Calculated properties

* KZnSb (space group P63/mmc): MS2 computed band gap 0.7 eV
* BaSrZn2In2 (space group Cm): r²SCAN+SOC volume 28 Å³ per atom